Crystal & Space group & System & Method & Remark & Result \\
\hline
MgWRh2 & P4/mmm & (110) surface, 10.1 Å film & WC & - & density of states within about 0.2 eV of the Fermi level 0.614 states/eV per atom \\
LaYFe2CGe2 & Cm & (010) surface, 4.0 Å film & GGA-PBEsol & - & work function 3.7 eV \\
Ag3Pt4 & I4/mmm, no. 139 & - & r2SCAN meta-GGA & - & density 16.31 g/cm³; mean distance to the nearest neighbour 2.791 Å; mean distance from Pt to its 8 nearest neighbours 2.786 Å \\
LaPtPdAl2 & P4/nmm, no. 129 & - & PET-MAD-S 1.6 (machine-learned potential) & - & elastic constant C44 24.93 GPa; Poisson's ratio (Hill average) 0.410; longitudinal speed of sound in a polycrystal 3.834 km/s; transverse speed of sound in a polycrystal 1.498 km/s; elastic Debye temperature 187.3 K \\
Fr2RbNbTe4 & I-42m, no. 121 & (100)-oriented surface, t_film = 18.4 Å & vdW-DF-cx & doubtful: it includes the strain energy of another functional's geometry & surface energy 0.2 J/m2 \\
Ga3NPSb & Imm2, no. 44 & (100)-oriented surface, t_film = 3.7 Å & GGA-PBEsol & - & surface energy 0.5 J/m2 \\
FeCoSi & Pnma, no. 62 & - & vdW-DF2 & doubtful: it includes the strain energy of another functional's geometry & formation energy -0.1 eV/atom \\
Ag5Cu2 & R-3m, no. 166 & (11-20)-oriented surface, t_film = 4.2 Å & r2SCAN meta-GGA & - & work function 4.2 eV \\
V2ZnN & R-3m, no. 166 & neutral vanadium-on-Zn antisite, 28-atom cell, chemical potentials of the pure elements & r2SCAN meta-GGA & - & formation energy -0.2 eV \\
Ga2Al3As4Sb & Imm2, no. 44 & (010)-oriented surface, t_film = 4.1 Å & HSE06 hybrid DFT & - & calculated smallest direct gap 1.883 eV \\
Sr2Ca2MgIn3 & R3m & - & mBEEF & doubtful: it includes the strain energy of another functional's geometry & formation energy -0.4 eV/atom \\
SnGeSi7C3 & Cm, no. 8 & - & HSE06 hybrid DFT & doubtful: it includes the strain energy of another functional's geometry & formation energy 0.4 eV/atom \\
PtTe2 & P63mc, no. 186 & two-dimensional crystal, 4-layer-thick film & DFT-LDA & - & density of states within about 0.2 eV of the Fermi level 0.335 states/eV per atom \\
orthorhombic CaZrO3 & - & substitutional Ru impurity at the Zr site, sublattice concentration 1/8 & r2SCAN meta-GGA & - & substitution energy 7.9 eV \\
ZrMoSi & Pnma, no. 62 & substitutional Au impurity at the Mo site, 12.5% Au-doped & r2SCAN meta-GGA & - & lattice constant a 6.964 Å; lattice constant b 3.581 Å; lattice constant c 8.168 Å; mean distance from the doped site to its 6 nearest neighbours 2.722 Å; change in volume per atom 0.619 % \\
Mg4Pd3Au & R-3m, no. 166 & (11-20)-oriented surface, t_film = 4.5 Å & PET-OMAD-S (machine-learned potential) & - & surface energy 1.1 J/m2 \\
MgCuZn2Se4 & I-42m & (100) surface, 14.0 Å film & DFT-LDA & doubtful: it includes the strain energy of another functional's geometry & surface energy 0.7 J/m2 \\
AgAuB2O4 & C2, no. 5 & - & MACE-MPA-0+D3(BJ) (machine-learned potential) & - & volume 13 Å³/atom \\
NbTaGe2Sb2 & P4mm, no. 99 & - & PBEsol+DMFT & - & largest lasting moment of a d shell in the paramagnet 0.068 μB; largest instantaneous moment of a d shell 1.722 μB; mass enhancement of the quasiparticles 1.033 \\
In3Ga2P3Sb2 & Cm, no. 8 & (010)-oriented surface, t_film = 6.3 Å & HISS & - & calculated smallest direct gap 1.417 eV \\
HfTi3C2Si2 & Pm, no. 6 & - & r²SCAN+SOC & - & density of states within about 0.4 eV of the Fermi level 0.427 states/eV per atom \\
Pb2SnS2Se & P-3m1, no. 164 & (11-20)-oriented surface, t_film = 8.4 Å & SevenNet-l3i5 (machine-learned potential) & - & surface energy 0.2 J/m2 \\
Hf3Ta4C7 & R-3m, no. 166 & - & MACE-MPA-0 (machine-learned potential) & - & formation energy -0.8 eV/atom \\
FeNi2 & P-62m, no. 189 & (10-10)-oriented surface, t_film = 11.7 Å & GGA-PBEsol & - & mean distance to the nearest neighbour 2.362 Å; distance between the film's outermost nuclei 9.875 Å; shortest distance between two atoms 2.334 Å \\
EuRu2As2 & I4/mmm, no. 139 & (101)-oriented surface, t_film = 3.9 Å & GGA-PBEsol & - & density of states within about 0.2 eV of the Fermi level 1.315 states/eV per atom; spin polarisation near the Fermi level 48.27 %; largest spin moment on one atom 6.780 μB \\
cubic ZnS & - & substitutional Ni impurity at the Zn site, sublattice concentration 1/16 & SevenNet-l3i5 (machine-learned potential) & - & substitution energy 1.7 eV \\
Zr2CrIr2CuAl2 & P-4m2 & neutral Cu-on-Ir antisite (site 1 of 2), 32-atom cell, from the pure elements & PET-OMat-S (machine-learned potential) & - & formation energy 2.0 eV \\
ZrCo2P2 & I4/mmm, no. 139 & - & MACE-MPA-0 (machine-learned potential) & - & bulk modulus 200 GPa \\
YbNiGa & Pnma, no. 62 & (001)-oriented surface, t_film = 14.7 Å & GGA-PBEsol & - & work function 2.9 eV \\
Sc2ZrTiCo4 & P4/mmm, no. 123 & - & r2SCAN meta-GGA & doubtful & calculated band gap 0.0 eV \\
Hf4SnSe9Te & Cm, no. 8 & - & r²SCAN+D3(BJ) & - & lattice constant a 23.33 Å; lattice constant b 3.787 Å; lattice constant c 9.168 Å \\
FeCo2Ga & Fm-3m & Nb substituting for Ga, 1 in 8 & r2SCAN meta-GGA & - & density of states within about 0.4 eV of the Fermi level 0.360 states/eV per atom; spin polarisation near the Fermi level 2.66 %; net spin moment of the cell 42.07 μB; largest spin moment on one atom 3.028 μB \\